DFT results

Formula & Symmetry & Method & Result & experiment \\
\hline
Na$_{2}$S & Pnma & r2SCAN & hull distance 35 meV per atom; cohesive energy 2.94 eV/atom; mass density 2.04 g/cm^3 & Na2S (Fm-3m): cohesive energy = 208 kcal/mol (298 K); Na2S (fluorite, Fm-3m): density = 1.86 g/cm³ (pycnometric) \\
In$_{4}$Zn$_{3}$ & P6/mmm & r2SCAN & average Bader volume per Zn atom 17.5 Å³; average Bader volume per In atom 24.5 Å³ & - \\
Mg8RuGa2 & C2/m & r2SCAN & R(450 nm) 67 %; R(550 nm) 63 %; R(633 nm) 62 %; R(650 nm) 62 % & - \\
Ba$_{2}$La$_{2}$O$_{13}$Si$_{4}$ & P$\bar{1}$ & r2SCAN & Si 3p orbital occupancy per atom 0.9; centre of gravity of the occupied Si 3p states with respect to the top of the valence band -3.94 eV; O 2p orbital occupancy per atom 5.1; centre of gravity of the occupied O 2p states with respect to the top of the valence band -2.15 eV & - \\
BaCoP & Cmce & r2SCAN & ⟨μ$_{spin}$(Co)⟩ including induced moments 0.78 μ_B & - \\
S$_{4}$TiV & C2/m & r2SCAN+rVV10 & reflectance trough wavelength 450 nm; reflectance at the dip minimum 27 % & - \\
Br$_{6}$Rb$_{2}$Sn & I4/m & r2SCAN+rVV10 & mean Bader charge on rubidium atoms 0.87 e; mean Bader charge on tin atoms 1.80 e; mean Bader charge on bromine atoms -0.59 e & - \\
Bi$_{2}$Hf$_{6}$Ru & P$\bar{6}$2m & r2SCAN & ε$_{2}$ at 0.5 eV excluding the intraband (Drude) term 61; ε$_{2}$ at 0.75 eV excluding the intraband (Drude) term 36; ε$_{2}$ at 1 eV excluding the intraband (Drude) term 31; ε$_{2}$ at 1.25 eV excluding the intraband (Drude) term 26; ε$_{2}$ at 1.5 eV excluding the intraband (Drude) term 26; ε$_{2}$ at 2 eV excluding the intraband (Drude) term 21 & - \\
C$_{17}$H$_{15}$NNiO$_{5}$S & P$\bar{1}$ & r2SCAN+rVV10 & Ni quadrupolar coupling magnitude 36.3 MHz; highest Ni NQR frequency 18.1 MHz; electric field gradient V$_{zz}$ at S -24.1 ×10²¹ V/m²; asymmetry parameter η of the S EFG tensor 0.78; S quadrupolar coupling magnitude 40.4 MHz; highest S NQR frequency 22.2 MHz & - \\
SrHfSi2O7 & C2 & r2SCAN & m$_{e}$* at 14° from a 0.50 m_e; electron effective mass along b 0.58 m_e; electron effective mass at 14° from c* 0.61 m_e & - \\
Ba$_{6}$NiPt$_{2}$ & C2/m & r2SCAN+rVV10 & Ba–Ni nearest-neighbor distance 3.07 angstrom; Ba–Pt nearest-neighbor distance 3.10 angstrom & - \\
As$_{2}$Bi$_{4}$Se$_{3}$ & P$\bar{3}$m1 & r2SCAN+rVV10 & shear modulus of elasticity 28.1 GPa; elastic modulus 69.2 GPa; lateral contraction ratio ν 0.23; mass density 8.06 g/cm^3; K 39.9 GPa; universal anisotropy factor A$_{U}$ 1.4 & - \\